Compound & Space group & Case & Functional & Remark & Result \\
\hline
rutile germanium(IV) oxide & - & iridium on the germanium site (Ir_Ge), charge 0, spin 1/2, about D2h symmetry, nucleus: O with 2 Ge at 1.86 to 1.89 Å and 1 Ir at 1.97 Å, 1.97 Å from the atom with the most spin, mean of 4 alike & PBEsol on HSE06 geometries & - & Fermi contact hyperfine coupling a_iso of ¹⁷O -2.08 MHz; electron–nuclear dipolar coupling constant T for ¹⁷O (A∥ = A_iso + 2T) -7.36 MHz; electric quadrupole interaction constant eQV_zz/h of O-17 7.87 MHz; ∫(ρ↑ − ρ↓) dV over the atom's Voronoi cell 0.044 electrons \\
Al/Cu(110) (single adatom) & - & - & transition-state theory on r2SCAN+rVV10 & this method missed its lab check on barriers & hop frequency per pathway in the easiest direction at 25 °C 4.8e+08 s⁻¹; hop frequency per pathway in the easiest direction at 100 °C 2.9e+09 s⁻¹; hop frequency per pathway in the easiest direction at 250 °C 2.2e+10 s⁻¹; hop frequency per pathway in the easiest direction at 400 °C 6.9e+10 s⁻¹ \\
Mo2N & I41/amd & interstitial Li & PBEsol on r2SCAN geometries & not checked against measurements; the host's order may not be its lowest; the perfect host can distort, which makes this less sure & E_sol(Li) vs. bulk Li 3.33 eV \\
reactant complex of the gas-phase protolysis Al(CH3CH(CH3)O)(CH3)2 + HBr → Al(CH3)2Br + CH3CH(CH3)OH & - & multiplicity: singlet & r2SCAN-D4//ωB97X-D3(BJ) & not checked against measurements & enthalpy relative to the separated reactants at 298 K -35.8 kJ mol⁻¹ \\